First-principles data

At the isotropic Eliashberg theory in PBEsol level, LaAgIn5 [P4/mmm] shows a superconducting temperature by isotropic Eliashberg theory of 0.6 K.
According to isotropic Eliashberg theory in r2SCAN, orthorhombic ScO [Pmmn, no. 59] has a superconducting temperature by isotropic Eliashberg theory of 0.0 K.